DFT results

bare W(110), reaction Mo(CO)6 → Mo(CO)5* + CO* at a full inhibitor layer of trichloro(propyl)silane (bound by Si(nPr)Cl3 → SiC3H7* + 3 Cl*; 1.3 per nm²), less one molecule per cell,, 1.48 nm² cell by rev-vdW-DF2//r2SCAN+rVV10 (remark: not checked against measurements) → reaction energy (from the separated reactants to the adsorbed products) -5.30 eV
gas-phase ligand exchange between Nb(CH$_{3}$)$_{3}$Cl$_{2}$ and Si$_{2}$H$_{6}$ to form NbH(CH$_{3}$)$_{3}$Cl and SiH$_{3}$SiH$_{2}$Cl by ωB97X-D3(BJ) → Nb-H distance (new bond in the first product) 1.72 Å, Nb-H Mayer bond order (new bond in the first product) 0.94, Hirshfeld charge on the Nb in the first product 0.75 e, Si-Cl distance (new bond in the second product) 2.06 Å, Si-Cl Mayer bond order (new bond in the second product) 1.11, Hirshfeld charge on the Si at the reaction site in the second product 0.25 e
an isolated pair of neutral Au and Bi atoms, lowest electronic state found, positive if the Bi end is positive by scalar-relativistic r2SCAN → dipole moment (1 Å apart) 2.24 D, dipole moment (1.1 Å apart) 1.59 D, dipole moment (1.2 Å apart) 0.82 D, dipole moment (1.3 Å apart) 1.03 D, dipole moment (1.4 Å apart) 0.62 D, dipole moment (1.5 Å apart) 0.30 D
RuO$_{4}$/OH:4H-SiC(0001), with each top-layer Si bonded to a single OH, associative (non-dissociative) adsorption at 1.02 nm⁻² by r2SCAN+rVV10 (remark: the gap nearly closes, so it's sensitive to the cell and method; an idealized termination) → net Bader charge on the adsorbate -0.02 e, vacuum level shift on adsorption 0.03 eV